{"formula": "MgBe3O4", "sg": "I-42m", "xc": "r2SCAN", "formation energy from the elements [eV/atom]": -2.84}
{"formula": "Zr5TiMo12O47Se", "sg": "P1", "xc": "r2SCAN+rVV10", "formation energy from the elements [eV/atom]": -2.46}
{"formula": "Ti3TaN4", "sg": "I4/mmm", "xc": "r2SCAN", "formation energy from the elements [eV/atom]": -1.74}
{"formula": "ErScNi", "sg": "Pnma", "xc": "r2SCAN", "formation energy from the elements [eV/atom]": -0.34}
{"formula": "BiTi6S13F", "sg": "R3", "xc": "HSE06+D3", "formation energy from the elements [eV/atom]": -1.34}
{"formula": "Sr3Ni2GeSi3O15", "sg": "Cc", "xc": "r2SCAN", "formation energy from the elements [eV/atom]": -2.40}
{"formula": "Ni8CrNb15O48", "sg": "P1", "xc": "r2SCAN+U", "formation energy from the elements [eV/atom]": -2.58}
{"formula": "LiMg7GeV15O32", "sg": "P1", "xc": "r2SCAN+U", "formation energy from the elements [eV/atom]": -2.64}
{"formula": "KSr7V4O16TeI", "sg": "Cm", "xc": "r2SCAN", "formation energy from the elements [eV/atom]": -2.89}
{"formula": "Ag2HgGeTe4", "sg": "Pmn2_1", "xc": "r2SCAN+rVV10", "formation energy from the elements [eV/atom]": -0.09}
{"formula": "Hf3SnN2", "sg": "P-6m2", "xc": "r2SCAN", "formation energy from the elements [eV/atom]": -1.32}
{"formula": "Ag3Sn5P6", "sg": "I-43m", "xc": "r2SCANh", "formation energy from the elements [eV/atom]": -0.04}
{"formula": "Lu7InCr12O48", "sg": "C2", "xc": "r2SCAN", "formation energy from the elements [eV/atom]": -2.35}
{"formula": "eta-carbide Mo3Ni3C", "xc": "r2SCAN", "formation energy from the elements [eV/atom]": -0.04}
{"formula": "KAsTeO6", "sg": "Imma", "xc": "r2SCAN", "formation energy from the elements [eV/atom]": -1.37}
{"formula": "Cs8Mg3Cd9Te4S12", "sg": "Pc", "xc": "r2SCAN+rVV10", "formation energy from the elements [eV/atom]": -1.13}